Rh3Te8 (space group R-3), I substituting for Te (4-fold site), 1 in 24 by DFT-r2SCAN => density of states within about 0.4 eV of the Fermi energy 0.300 states/eV per atom
YGa3Cu4O8 (space group C2/m) by DFT-r2SCAN => alloy formation enthalpy from the P63/mmc parent compounds YCuO2 and GaCuO2 89.28 meV per atom
K4Ru2OCl10 (space group I4/mmm) by RS-DDH => calculated largest energy gap near the Fermi level 2.654 eV, calculated gap between the highest occupied and lowest unoccupied levels 2.654 eV
AlNiTe2Br2 (space group P-1) by SevenNet-l3i5 (machine-learned potential) (remark: doubtful: it includes the strain energy of another functional's geometry) => ΔE_f -0.49 eV/atom
Cd2SnBr6 (space group C2/m), In_Cd defect, 1 out of 8 by PBE0 => calculated gap between the highest occupied and lowest unoccupied levels 1.658 eV, net spin magnetic moment per cell 1 Bohr magnetons, highest spin magnetic moment among all atomic sites 0.411 Bohr magnetons
SnCdHg2S4 (space group I-4) by DFT-HSE06 => calculated band gap 1.58 eV
Pd3Au2Al (space group Cmmm), (010) face, 12.4 Å thick film by DFT (LDA) (remark: doubtful: it includes the strain energy of another functional's geometry) => specific surface energy 2.01 J m-2
ordered Ta0.75Nb0.25P (space group Imm2), (100) face, 8.2 Å thick film by PET-OMat-S (machine-learned potential) => specific surface energy 2.35 J m-2
PdSe6Br2 (space group P-1), Te_Br defect, 1 out of 6 by DD-r2SCANH (remark: doubtful) => calculated largest energy gap near the Fermi level 0.700 eV
CdHg4Se2Te3 (space group I-4m2) by Stillinger-Weber (force field) => second-order elastic constant C44 20.46 GPa, ν_H 0.335, polycrystalline longitudinal sound velocity 2.981 km s⁻¹, shear sound speed (polycrystalline) 1.483 km s⁻¹, θ_D from elastic constants 157.0 K
Zr5Sb3P (space group P63/mcm), Sb_Zr⁰ defect (17-fold site), 36 atoms per supercell by DFT-HSE06 => density of states within about 0.4 eV of the Fermi energy 0.449 states/eV per atom
1T-NbS2 (space group P-3m1), C substituting for S, 5.56% C by DFT-HSE06 => density of states within about 0.4 eV of the Fermi energy 0.371 states/eV per atom
Ni2ZnAl2 (space group P-3m1) by DFT (LDA) (remark: doubtful: it includes the strain energy of another functional's geometry) => ΔE_f -0.46 eV/atom
Hf3VS8 (space group P2/m), v_S⁰ defect (site 3 of 4), relative to the pure elements, supercell of 24 atoms by r2SCAN+D3(BJ) (remark: doubtful) => formation energy E_f 4.07 eV
YNi2In (space group P63/mmc), neutral Ni vacancy, 32-atom cell by DFT-HSE06 => density of states within about 0.4 eV of the Fermi energy 0.490 states/eV per atom
CaMg2Au2 (space group P4/mmm), Au_Ca⁰ defect, relative to the pure elements, supercell of 30 atoms by r2SCAN+SOC (remark: doubtful: it includes the strain energy of another functional's geometry) => formation energy E_f 2.79 eV
PtS2 (space group P63mc), sheet, 2 layers by TASK (remark: doubtful) => electron affinity χ 4.53 eV
V5Ga3 (space group I-4m2) by N12 => density of states within about 0.2 eV of the Fermi energy 0.699 states/eV per atom
FeCoNi4 (space group Pmm2), (110) surface, 6.0 Å film by HISS => total magnetic moment per atom 1.44 Bohr magnetons per atom
Pd5Al3 (space group Pbam), Sn_Al defect (8-fold site), 1 out of 12 by DFT-HSE06 => density of states within about 0.4 eV of the Fermi energy 0.287 states/eV per atom
TlGaO2 (space group C2/m), Zn substituting for Ga, 1 in 6 by DFT-r2SCAN => length of lattice vector a 10.44 Å, lattice parameter b 3.485 Å, c 7.611 Å, average nearest-neighbor distance at the 5-coordinate dopant site 2.050 Å, change in average atomic volume -6.571 %
Cs3As (cesium arsenide) (space group P63cm), S_As defect, 1 out of 6 by DFT-r2SCAN => energy of substitution -1.37 eV
Mg14YSn (space group P-6m2), Sn_Mg⁰ defect (next to 12 Mg), relative to the pure elements, supercell of 32 atoms by DFT-PBEsol => formation energy E_f -0.39 eV
ordered In0.25Ga0.75Sb (space group Pm), Ge_Ga defect (site 2 of 3), 1 out of 12 by r2SCAN+SOC (remark: doubtful: it includes the strain energy of another functional's geometry) => energy of substitution 1.14 eV
Ni2B (dinickel boride) (space group Fm-3m), Ni_B⁰ defect, 24 atoms per supercell by DFT (LDA) => density of states within about 0.4 eV of the Fermi energy 0.563 states/eV per atom
Ba2InO3Cl (space group P4/nmm), (100) face, 4.2 Å thick film by HISS => calculated E_g (direct) 3.913 eV
TiTaPt2Al4 (space group Pmm2) by DFT-r2SCAN => length of lattice vector a 3.691 Å, lattice parameter b 3.942 Å, c 8.488 Å, crystal density 9.775 g/cm³, average distance from each atom to its closest neighbor 2.701 Å, mean Al–neighbor distance (12 nearest neighbors) 2.815 Å
Cu6Al (space group R-3m), (10-11) face, 11.2 Å thick film by DFT-PBEsol => density of states within about 0.2 eV of the Fermi energy 0.341 states/eV per atom
A15 Mo3Ge (space group Pm-3n), In_Mo defect, 1 out of 24 by DFT-HSE06 => density of states within about 0.4 eV of the Fermi energy 0.415 states/eV per atom
SrMg2Cu2Sn2 (space group R-3m), (11-20) face, 11.2 Å thick film by DFT-r2SCAN => calculated band gap 0.00 eV
MgTi2Mo (space group P4/mmm), (110) surface, 9.1 Å film by DFT-PBEsol => specific surface energy 1.90 J m-2
CdGeTeO6 (space group P312) by DFT-PBEsol => average electron effective mass 0.25 m₀